Simulation summary

crystal, system, method, remark, base-10 logarithm of the reverse rate coefficient in s⁻¹ at 250 °C, log10 of the fraction of impinging molecules that react at 250 °C
"Ru (0001), bare", "reaction H2 → H* + H*, cell footprint 1.01 nm², gas pressure set to 10 Pa", transition-state theory on r²SCAN+rVV10, this method missed its lab check on barriers, 7.4, 0.0